First-principles data

crystal; symmetry; system; method; remark; result; measured
Ba3Ag4In2; C2/m, monoclinic; -; PET-MAD-S 1.6 (machine-learned potential); -; ΔH_f -0.38 eV atom⁻¹; -
Co3Ga2Al; P4/mmm, tetragonal; -; PET-OMat-S (machine-learned potential); -; lowest optical phonon frequency at Γ (imaginary shown as negative) 127.4 cm^-1; -
(11-20)-oriented Sc4Pt2AuAg surface; R-3m, rhombohedral; 7.0 Å film; MACE-MPA-0 (machine-learned potential); -; surface energy per unit area 0.99 J m-2; -
Au2Cu4MgZn; C222; -; LDA; doubtful: it includes the strain energy of another functional's geometry; ΔH_f -0.16 eV atom⁻¹; -
Cs4RbCuSb2; R-3m, rhombohedral; -; TPSS; doubtful: it includes the strain energy of another functional's geometry; ΔH_f -0.33 eV atom⁻¹; -
Ba3LaSn2O9; P-3m1, trigonal; aluminum atom occupying a tin lattice site, 1 in 4; HSE06; -; average DOS within approximately ±0.4 eV of the Fermi level 0.603 states/eV per atom; -
hematite (Fe2O3); -; -; r2SCAN; -; magnetization M 2.00 μB per atom; saturation moment per atom 0.002 μB (α (hematite), in a saturating field, along perpendicular to [111], weak ferromagnetic moment of canted antiferromagnet)
BeZn4S5; I-4m2, tetragonal; copper atom occupying a zinc lattice site (site 2 of 2), 1 in 20; PBEsol; -; ΔE_sub 1.78 eV; -
Mg3Hg2Se5; I-4m2; Sb substituting for Se (next to 4 Hg), 1 in 25; LDA; -; ΔE_sub 1.34 eV; -
ScCu5Ga7; Cm, monoclinic; -; r2SCAN; -; "lattice parameter a 9.820 Å; unit cell dimension b 8.675 Å; lattice parameter c 9.849 Å"; -
VCo4Ga3; -; (100)-oriented film, about 8 Å thick ({110} on the underlying cubic axes), with Cu for the outermost Co; PBEsol; -; magnetization M 0.13 μB per atom; -
CuTa2O6; Imm2, orthorhombic; -; r²SCAN+D3(BJ)-ATM; doubtful: it includes the strain energy of another functional's geometry; ΔH_f -2.51 eV atom⁻¹; -
YIrAl4Si2; P4/mmm; Ge substituting for Al, 1 in 16; r2SCAN; -; "lattice parameter a 4.191 Å; lattice parameter c 8.072 Å; avg. dopant–NN distance (9 neighbors) 2.775 Å; volume change per atom 0.342 %"; -
Nb4W2C5; C2, monoclinic; selenium atom occupying a carbon lattice site (site 4 of 5), 1 in 15; HISS; -; average DOS within approximately ±0.4 eV of the Fermi level 0.308 states/eV per atom; -
(101)-oriented NaMgSb surface; P4/nmm, tetragonal; 11.8 Å film; SevenNet-l3i5 (machine-learned potential); -; surface energy per unit area 0.50 J m-2; -
(110)-oriented RhNi4Cu4 surface; I4/mmm, tetragonal; 10.7 Å film; PET-OMat-S (machine-learned potential); -; surface energy per unit area 1.87 J m-2; -